According to HSE06 on r²SCAN geometries (VASP), Bi on C's site at the intrinsic stacking fault on (111) in C (Fd-3m) (charge +1) (remark: not checked against measurements) has a segregation energy (on the site nearest the fault plane, negative if bound) of -0.866 eV.
At the RPBE on r²SCAN geometries level, Ta on Ir's site at the coherent twin boundary on (111) in cubic Ir (Fm-3m) (remark: not checked against measurements; the reference site may not be converged) shows a segregation energy (on the site nearest the fault plane, negative if bound) of -0.095 eV and a segregation energy (on the lowest site near the fault, negative if bound) of -0.146 eV.